formula & case & theory & remark & mean phonon-defect scattering rate (0.5 THz) [ns⁻¹] & mean phonon-defect scattering rate (1 THz) [ns⁻¹] & mean phonon-defect scattering rate (1.5 THz) [ns⁻¹] & mean phonon-defect scattering rate (2 THz) [ns⁻¹] & mean phonon-defect scattering rate (3 THz) [ns⁻¹] & mean phonon-defect scattering rate (4 THz) [ns⁻¹] \\
\hline
aluminum arsenide (AlAs) & Be at the Al position, charge state -1, free-carrier scattering neglected, defect concentration 1 × 10²⁰ cm⁻³ & HSE06 (partly with r2SCAN force constants) + T-matrix and Boltzmann transport & the same calculation in r2SCAN missed its lab check on dopants that give free carriers; the defect's scattering is probably a little low & 0.0013 & 0.027 & 0.20 & 0.95 & 13 & 18 \\